DFT results

Q: What does GGA-PBEsol give for KCo2Zn9 [P6/mmm] (under 6 GPa pressure)?
A: The density of states within about 0.4 eV of the Fermi level is 0.660 states/eV per atom.

Q: What does GGA-PBE give for Mn2SSe [R-3m] (spin-paired calculation)?
A: The density of states within about 0.4 eV of the Fermi level is 1.272 states/eV per atom and the energy relative to the ferromagnetic start is 661.3 meV per Mn atom.

Q: What does r²SCAN give for Ti3O5 [C2/m] (+1% biaxial strain in the (100) plane)?
A: The density of states within about 0.4 eV of the Fermi level is 0.393 states/eV per atom, the energy relative to the unstrained cell is 2.071 meV/atom and the mean in-plane stress, positive in tension is 3.370 GPa.

Q: What does GGA-PBE give for TiNiSi4 [P2/c] (under 2.5 GPa pressure)?
A: The density of states within about 0.4 eV of the Fermi level is 0.344 states/eV per atom.

Task: estimate the GGA-PBEsol result for Nb5N6 [P6_3/mcm] (biaxial ε_∥ = -1%, (11-20) plane) (remark: doubtful).
Answer: density of states within about 0.4 eV of the Fermi level 0.281 states/eV per atom

Q: What does BLYP give for CaCH2Se3Cl [C2/m]?
A: The density of states within about 0.4 eV of the Fermi level is 0.206 states/eV per atom.

Task: estimate the r2SCAN+rVV10 result for FeZnTe2 [P-4m2] (remark: doubtful).
Answer: density of states within about 0.4 eV of the Fermi level 0.461 states/eV per atom

Q: What does revTPSS give for TiNbVN3 [C2/c]?
A: The density of states within about 0.4 eV of the Fermi level is 0.534 states/eV per atom.

Q: What does GGA-PBEsol give for spinel CuTi2S4 [Fd-3m] (at 1.5 GPa)?
A: The density of states within about 0.4 eV of the Fermi level is 0.503 states/eV per atom.

Q: What does LAK give for PtPb2 [P31m]?
A: The density of states within about 0.4 eV of the Fermi level is 0.510 states/eV per atom.

Task: estimate the GGA-PBEsol result for HfVO4 [P-421m] (+2% biaxial strain in the (001) plane, other dimensions held).
Answer: density of states within about 0.4 eV of the Fermi level 0.376 states/eV per atom, spin polarisation near the Fermi level 96.43 %, largest spin moment on one atom 0.992 μB, energy relative to the unstrained cell 12.41 meV/atom and mean in-plane stress, positive in tension 8.735 GPa

Q: What does r²SCAN give for SrPdO2 [P4/mmm] (remark: doubtful)?
A: The density of states within about 0.4 eV of the Fermi level is 0.343 states/eV per atom.